First-principles data

diamond (carbon), substitutional Ag, charge +2, spin 1/2, about C3v symmetry, nucleus: C with 3 C at 1.49 Å and 1 Ag at 1.89 Å, with the most spin
functional: HSE06
A_iso(¹³C): 74.3 MHz
b(¹³C) (where A∥ = a + 2b): 59.4 MHz
site spin magnetisation (Voronoi-cell integration): 0.473 electrons
l = 0 projected spin population in the atom's PAW sphere: 0.021 electrons
p-projected spin magnetization within the atom's PAW sphere: 0.320 electrons

4H-silicon carbide, complex of a substitutional B impurity at the Si site and a substitutional Mg impurity at the Si site, 4H polytype, charge -2, spin 1/2, on the quasi-cubic site of Si and the quasi-cubic site of Si, about C1 symmetry, nucleus: C with 1 B at 1.78 Å and 3 Si at 1.88 to 1.90 Å, 2.63 Å from the atom with the most spin
functional: DD-PBE0 on HSE06 geometries
A_iso(¹³C): 50.7 MHz
b(¹³C) (where A∥ = a + 2b): 8.48 MHz
site spin magnetisation (Voronoi-cell integration): 0.084 electrons